{"formula": "LiSr2NS", "sg": "P4/mmm", "case": "on the lattice of LiCa2NS", "xc": "hybrid DFT (HSE06)", "remark": "doubtful", "theoretical bandgap [eV]": 0.62}
{"formula": "ordered AlP₀.₅As₀.₅", "sg": "#115", "case": "under uniaxial strain of +2.4% in the [001] direction", "xc": "hybrid DFT (HSE06)", "theoretical bandgap [eV]": 1.83}